crystal & symmetry & method & result \\
\hline
orthorhombic Ag2Sr3Sb3 & No. 63 & r²SCAN+rVV10 & real part of the dielectric constant at a wavelength of 633 nm 8.5; ε″(633 nm) 9.0 \\
tetragonal ZnNb4Ta & No. 123 & r2SCAN & imaginary dielectric function ε2 (interband only) at 3 eV 18; imaginary dielectric function ε2 (interband only) at 5 eV 15 \\
BiAs3 & R-3m & r²SCAN+rVV10 & formation enthalpy 0.01 eV/atom \\
triclinic C13H15ClINO2 & No. 2 & r²SCAN+rVV10 & nitrogen electric field gradient (Vzz) 2.50 ×10²¹ V/m²; (Vxx − Vyy)/Vzz at the N site 0.41; N quadrupolar coupling constant CQ (absolute value) 1.24 MHz; maximum nitrogen nuclear quadrupole resonance (NQR) frequency 1.05 MHz; iodine electric field gradient (Vzz) 108 ×10²¹ V/m²; (Vxx − Vyy)/Vzz at the I site 0.09 \\
orthorhombic SnBa2S4 & No. 40 & r²SCAN+rVV10 & electron effective mass along the c axis 0.57 mₑ; me* along b 0.89 mₑ; conduction-band effective mass along a 1.0 mₑ \\
Ga6(BO3)5F3 & P63/m & r2SCAN & me* 0.47 mₑ \\
cubic ytterbia & - & r2SCAN & net magnetization 0.20 μB/atom \\
hexagonal Ta3SiC2 & No. 194 & r2SCAN & second-order elastic constant C11 351 GPa; second-order elastic constant C12 210 GPa; second-order elastic constant C13 229 GPa; second-order elastic constant C33 344 GPa; second-order elastic constant C44 192 GPa \\
BaSrCu3CmO7 & Pmm2 & r2SCAN & formation enthalpy -2.00 eV/atom \\
hexagonal LaHCl2 & No. 194 & r²SCAN+rVV10 & formation enthalpy -2.17 eV/atom \\
tetragonal Ir4LaGe6 & No. 121 & r2SCAN & plasma energy 2.87 eV; root-mean-square Fermi velocity 5.52 ×10⁵ m/s; electrical resistivity times electron MFP 34.3 ×10⁻¹⁶ Ω m²; min. plasma freq. 0.58 eV; largest intraband plasma frequency 3.48 eV; resistivity–mean free path product along the best axis 23.2 ×10⁻¹⁶ Ω m² \\
HfRh4Ga3 & P4/mmm & r2SCAN & bulk modulus K 208 GPa \\
rhombohedral Pt8Sc3Ca & No. 160 & r2SCAN & electron occupation of the 3d subshell per scandium atom 1.8; occupied Sc 3d band center relative to the Fermi level -2.56 eV; electron occupation of the 5d subshell per platinum atom 9.0; occupied Pt 5d band center relative to the Fermi level -3.70 eV \\
trigonal Au6RbCs3S5 & No. 157 & r²SCAN+rVV10 & splitting of the top two valence bands 0.00 eV \\
monoclinic C2H3CuN4S & No. 14 & r²SCAN+rVV10 & electron occupation of the 3d subshell per copper atom 9.7; mean energy of the filled copper 3d states measured from the valence band edge -1.13 eV; electron occupation of the 2p subshell per carbon atom 2.5; mean energy of the filled carbon 2p states measured from the valence band edge -6.82 eV; electron occupation of the 2p subshell per nitrogen atom 2.9; mean energy of the filled nitrogen 2p states measured from the valence band edge -6.16 eV \\
tetragonal PdRuHf2Sb2 & No. 122 & r²SCAN shifted to the HSE06 gap & theoretical energy difference ΔE (absorption onset minus band gap) 0.70 eV; direct absorption onset at α = 10 μm⁻¹ 1.99 eV; direct absorption coefficient at 589 nm 15 per μm; ideal solar cell efficiency for a 0.5 μm thick absorber with direct absorption only 17.0 % \\
monoclinic Zn2PtY8 & No. 12 & r2SCAN & total ms (with SOC) 0.83 μB per formula unit \\
monoclinic CaAg2TlCl8 & No. 10 & HSE06 & theoretical direct band gap 0.57 eV; theoretical Eg (with SOC) 0.57 eV \\
HoAu2Si2 & I4/mmm & r2SCAN & formation enthalpy -0.58 eV/atom \\
ScHfZr2P4 & P2/m & r2SCAN & imaginary dielectric function ε2 (interband only) at 0.5 eV 39; imaginary dielectric function ε2 (interband only) at 0.75 eV 14; imaginary dielectric function ε2 (interband only) at 1 eV 10; imaginary dielectric function ε2 (interband only) at 1.25 eV 7.8; imaginary dielectric function ε2 (interband only) at 1.5 eV 6.9; imaginary dielectric function ε2 (interband only) at 2 eV 7.8 \\
tetragonal Co2Fe & No. 139 & r2SCAN & μ_0M_s 2.20 T; spin polarization at EF -62 % \\
tetragonal RuMnScSi2 & No. 119 & r2SCAN & scandium electric field gradient (Vzz) -1.88 ×10²¹ V/m²; (Vxx − Vyy)/Vzz at the Sc site 0.00; Sc quadrupolar coupling constant CQ (absolute value) 9.99 MHz; maximum scandium nuclear quadrupole resonance (NQR) frequency 2.14 MHz; manganese electric field gradient (Vzz) 3.41 ×10²¹ V/m²; (Vxx − Vyy)/Vzz at the Mn site 0.00 \\
orthorhombic GaYSr2Te5 & No. 36 & r²SCAN+rVV10 & m*h,b 0.44 mₑ; hole mass along the a-axis 1.3 mₑ; hole effective mass along the c axis 1.7 mₑ \\
tetragonal CaBa2O2F2 & No. 139 & r2SCAN & modulus of rigidity 29.9 GPa; Young modulus 78.3 GPa; transverse contraction ratio 0.31; density 4.85 g/cm³; bulk modulus −V(∂P/∂V) 68.9 GPa; universal anisotropy index A^U 2.5 \\